{"formula": "C4H12Cl3N4O2Rh", "sg": "P-1", "xc": "r2SCAN+rVV10", "mean atoms-in-molecules (AIM) basin volume for Rh [Å³]": 12.8, "mean atoms-in-molecules (AIM) basin volume for C [Å³]": 8.5, "mean atoms-in-molecules (AIM) basin volume for O [Å³]": 14.5, "mean atoms-in-molecules (AIM) basin volume for N [Å³]": 12.9, "mean atoms-in-molecules (AIM) basin volume for H [Å³]": 4.8, "mean atoms-in-molecules (AIM) basin volume for Cl [Å³]": 32.9}
{"formula": "ScZr2Sn2", "sg": "P4/mbm", "xc": "r2SCAN", "mean atoms-in-molecules (AIM) basin volume for Sc [Å³]": 13.9, "mean atoms-in-molecules (AIM) basin volume for Zr [Å³]": 19.6, "mean atoms-in-molecules (AIM) basin volume for Sn [Å³]": 31.3}
{"formula": "BaAg2Sn2", "sg": "P4/nmm", "xc": "r2SCAN", "mean atoms-in-molecules (AIM) basin volume for Ba [Å³]": 28.0, "mean atoms-in-molecules (AIM) basin volume for Ag [Å³]": 24.6, "mean atoms-in-molecules (AIM) basin volume for Sn [Å³]": 28.6}
{"formula": "HgCo2S4", "sg": "Fd-3m", "xc": "r2SCAN", "mean atoms-in-molecules (AIM) basin volume for Hg [Å³]": 23.1, "mean atoms-in-molecules (AIM) basin volume for Co [Å³]": 9.6, "mean atoms-in-molecules (AIM) basin volume for S [Å³]": 19.3}
{"formula": "Ca5YMg4", "sg": "Pmmm", "xc": "r2SCAN", "mean atoms-in-molecules (AIM) basin volume for Ca [Å³]": 18.7, "mean atoms-in-molecules (AIM) basin volume for Y [Å³]": 53.7, "mean atoms-in-molecules (AIM) basin volume for Mg [Å³]": 44.9}
{"formula": "Mn5OF11", "sg": "P1", "xc": "r2SCAN+U", "mean atoms-in-molecules (AIM) basin volume for Mn [Å³]": 8.9, "mean atoms-in-molecules (AIM) basin volume for O [Å³]": 14.7, "mean atoms-in-molecules (AIM) basin volume for F [Å³]": 15.1}
{"formula": "Y3ZrCu4", "sg": "P4/mmm", "xc": "r2SCAN", "mean atoms-in-molecules (AIM) basin volume for Y [Å³]": 16.7, "mean atoms-in-molecules (AIM) basin volume for Zr [Å³]": 15.9, "mean atoms-in-molecules (AIM) basin volume for Cu [Å³]": 23.2}
{"formula": "Cu2HfSeS2", "sg": "C2/m", "xc": "r2SCAN", "mean atoms-in-molecules (AIM) basin volume for Cu [Å³]": 13.4, "mean atoms-in-molecules (AIM) basin volume for Hf [Å³]": 12.6, "mean atoms-in-molecules (AIM) basin volume for Se [Å³]": 27.1, "mean atoms-in-molecules (AIM) basin volume for S [Å³]": 23.9}
{"formula": "CaCu2In2", "sg": "C2/m", "xc": "r2SCAN", "mean atoms-in-molecules (AIM) basin volume for Ca [Å³]": 15.2, "mean atoms-in-molecules (AIM) basin volume for Cu [Å³]": 18.4, "mean atoms-in-molecules (AIM) basin volume for In [Å³]": 26.8}
{"formula": "Ti8Ge2Sb", "sg": "C2/m", "xc": "r2SCAN", "mean atoms-in-molecules (AIM) basin volume for Ti [Å³]": 13.8, "mean atoms-in-molecules (AIM) basin volume for Ge [Å³]": 23.6, "mean atoms-in-molecules (AIM) basin volume for Sb [Å³]": 28.3}
{"formula": "C4H10I3NZr", "sg": "P-1", "xc": "r2SCAN+rVV10", "mean atoms-in-molecules (AIM) basin volume for N [Å³]": 12.6, "mean atoms-in-molecules (AIM) basin volume for H [Å³]": 7.0, "mean atoms-in-molecules (AIM) basin volume for Zr [Å³]": 14.0, "mean atoms-in-molecules (AIM) basin volume for C [Å³]": 9.0, "mean atoms-in-molecules (AIM) basin volume for I [Å³]": 47.3}
{"formula": "C14H11N3O2", "sg": "P-1", "xc": "r2SCAN+rVV10", "mean atoms-in-molecules (AIM) basin volume for C [Å³]": 10.4, "mean atoms-in-molecules (AIM) basin volume for H [Å³]": 6.6, "mean atoms-in-molecules (AIM) basin volume for O [Å³]": 16.0, "mean atoms-in-molecules (AIM) basin volume for N [Å³]": 11.3}